[GGA-PBEsol] GaZn2Ca3 [#164]: volume = 23.6 Å³ per atom